First-principles data

Compound & Case & Functional & Remark & Result \\
\hline
SiH2(ads) on a-SiO2, OH site density 4.1 /nm² & molecular adsorption, coverage 0.69 nm⁻² & RPBE-D3//r2SCAN+rVV10 & the same calculation in r2SCAN+rVV10 missed its lab check; one small patch, and a learned potential made the glass; the surface is metastable, as it has a lower form; at best metastable, as a reacted form is lower in r2SCAN+rVV10 & E_slab+ads − E_slab − E_ads,free -1.07 eV \\
MeSO3H adsorbed on bare θ-TaN(0001), ending in Ta & molecular adsorption, coverage 1.12 nm⁻² & vdW-DF2 & the same calculation in r2SCAN+rVV10 missed its lab check; the surface is metastable, as it has a lower form; at best metastable, as a reacted form is lower in r2SCAN+rVV10 & E_slab+ads − E_slab − E_ads,free -0.87 eV \\
ZnEt2 adsorbed on amorphous Si3N4 with 4.3 NH2 and 4.3 NH per nm² & molecular adsorption, coverage 0.43 nm⁻² & rev-vdW-DF2//r2SCAN+rVV10 & not checked against measurements; one small patch, and a learned potential made the glass; the surface is metastable, as it has a lower form & E_slab+ads − E_slab − E_ads,free -0.79 eV \\
ScI3 adsorbed on the (010) surface of ScSi with mixed Sc/Si termination (lattice parameters c < a < b) & - & optB88-vdW//rev-vdW-DF2 & the same calculation in rev-vdW-DF2 missed its lab check & chemisorption or physisorption energy (negative if bound) -4.34 eV; formation energy (reference species: Sc(s), HI(g), H2(g)) -8.55 eV \\
Al(C2H5)3 adsorbed on Al-terminated θ-CuAl2(001) precovered with 15.7 Al per nm² & A = 1.46 nm² & RPBE//rev-vdW-DF2 & the same calculation in rev-vdW-DF2 missed its lab check on clean surfaces & chemisorption or physisorption energy (negative if bound) 0.08 eV; weakening of adsorption relative to the clean surface (positive if weaker) 0.09 eV \\
tBuCOOH adsorbed on TiN(111), with a full layer of O in the places of the next N & molecular adsorption, coverage 1.08 nm⁻² & vdW-DF2 & not checked against measurements; an idealized termination; at best metastable, as a reacted form is lower in r2SCAN+rVV10; a bond of the surface opens & E_slab+ads − E_slab − E_ads,free -1.33 eV \\
SiHBr3 adsorbed on W(110) & - & r2SCAN+rVV10//rev-vdW-DF2 & the same calculation in rev-vdW-DF2 missed its lab check; some starts fell apart, so it may be short-lived & chemisorption or physisorption energy (negative if bound) -1.05 eV; formation energy relative to HBr(g), SiH4(g) and H2(g) -3.46 eV \\
InMe3 adsorbed on Si(111), with one H on each top Si atom & molecular adsorption, coverage 0.87 nm⁻² & HSE06-D3//r2SCAN+rVV10 & not checked against measurements & E_slab+ads − E_slab − E_ads,free -0.55 eV \\
N2H4(ads) on Ru(0001) & - & rev-vdW-DF2 & this method missed its lab check & chemisorption or physisorption energy (negative if bound) -1.74 eV; reaction energy of formation from gaseous NH3 and gaseous H2 0.16 eV \\
SiI3CH2CHCH2 adsorbed on Ni-terminated δ-Ni2Si(100) (axes b < a < c) & - & rev-vdW-DF2 & this method missed its lab check; some starts fell apart, so it may be short-lived & chemisorption or physisorption energy (negative if bound) -2.45 eV; E_f (vs. CH4(g), SiH4(g), HI(g), H2(g)) -1.64 eV \\
N2(ads) on Cu(111) & - & optB88-vdW//rev-vdW-DF2 & the same calculation in rev-vdW-DF2 missed its lab check & chemisorption or physisorption energy (negative if bound) -0.10 eV; reaction energy of formation from gaseous NH3 and gaseous H2 1.44 eV \\
SiCl4 on fluorinated rutile SnO2(110) (4.7 terminal F and 4.7 bridging F per nm²) & molecular adsorption, coverage 0.78 nm⁻² & r2SCAN+rVV10 & not checked against measurements; depends on the slab's thickness; at best metastable, as a reacted form is lower in r2SCAN+rVV10 & E_slab+ads − E_slab − E_ads,free -0.45 eV \\